Calculated properties

ordered Hf0.25Zr0.25Ti0.5O2 (C222); SevenNet-0+D3(BJ) (machine-learned potential); volume: 13.0 Å³ per atom
niobium monoarsenide (NbAs) (I41md), keeping the NbP lattice; PBEsol; mean distance to the nearest neighbour: 2.521 Å; mean distance from the As site to its 6 nearest neighbours: 2.522 Å